Computed values

TaNbP2 in P-6m2; PBEsol+SOC; density of states N(E) averaged over approximately EF ± 0.2 eV 0.187 states/eV per atom
HfN3TiV in I4mm, under biaxial strain of +1% in the (001) plane; PBEsol; density of states N(E) averaged over approximately EF ± 0.2 eV 0.540 states/eV per atom; E_strain 4.142 meV/atom; average in-plane normal stress (+ tensile, − compressive) 6.799 GPa